DFT results

We ran r²SCAN on MoSBr (space group F-43m) and found that its formation enthalpy is -0.92 eV/atom.